Computed values

According to AM05, Li$_{2}$YScSeS$_{3}$ (Pm) has a calculated direct gap E$_{g}$,dir of 1.480 eV.
As measured, unstrained Zn2GeO4 (R-3) has a band gap of 4.68 eV. According to HSE06, zinc germanate (Zn$_{2}$GeO$_{4}$) (I$\bar{4}$2m) (lattice fixed to that of Zn$_{2}$SiO$_{4}$) has a calculated direct gap E$_{g}$,dir of 4.117 eV.
According to HSEsol+SOC, Ag$_{2}$SiSe$_{3}$ (P2$_{1}$/c) has a calculated direct gap E$_{g}$,dir of 1.673 eV.
According to r2SCAN50, MgCu$_{2}$GeSeTe$_{3}$ (Cm) has a calculated direct gap E$_{g}$,dir of 3.185 eV.
According to B3PW91, B2AsN (P-4m2) (at 4 GPa) has a calculated direct gap E$_{g}$,dir of 1.199 eV.
At the HSE06+D3(BJ) level, Ga$_{3}$Al$_{3}$TeSe$_{2}$S$_{3}$ (P31m) (biaxial ε$_{∥}$ = -2%, (0001) plane) shows a calculated direct gap E$_{g}$,dir of 2.149 eV, a strain energy of 7.756 meV per atom and a mean in-plane stress σ$_{∥}$ (positive = tensile) of -2.750 GPa.
At the DD-PBE0 level, Al$_{6}$N$_{5}$P (P31m) (biaxial ε$_{∥}$ = +2.4%, (0001) plane) shows a calculated direct gap E$_{g}$,dir of 4.331 eV.
According to TM, CsK$_{2}$I$_{3}$ (P$\bar{3}$m1) has a calculated direct gap E$_{g}$,dir of 3.977 eV.
According to GW (G0W0@HSE06), bismuth tungstate (Bi$_{2}$WO$_{6}$) (Aea2) (under uniaxial strain of -2.25% in the [010] direction) has a calculated direct gap E$_{g}$,dir of 3.737 eV.
Experimentally, unstrained Mg2SiO4 (forsterite, Pnma) has an optical gap of 7.5 eV (single crystal, onset of absorption, possibly excitonic, band gap may be higher, optical transmission). According to PBE0-1/3, Mg2SiO4 (Fd-3m) (-1.2% biaxial strain in the (001) plane) has a calculated direct gap E$_{g}$,dir of 8.800 eV.
At the B3LYP level, ordered Mg$_{0.5}$Zn$_{0.5}$Se$_{0.5}$S$_{0.5}$ (P1) (biaxial ε$_{∥}$ = +2.4%, (001) plane) shows a calculated direct gap E$_{g}$,dir of 3.194 eV.
According to BLYP, ordered IrPTe$_{0.75}$S$_{0.25}$ (R3) (ε$_{biax}$ = +3% in the (0001) plane, all other strains zero) has a calculated direct gap E$_{g}$,dir of 0.919 eV.